[r²SCAN+D3(BJ)] Ag1 Li1 O4 Rb2 Th1 [Cm] (remark: doubtful: the cell and its end members may not have kept one structure): energy of mixing from Rb2Li2ThO4 and Rb2Ag2ThO4 in the C2/m structure = 21.84 meV/atom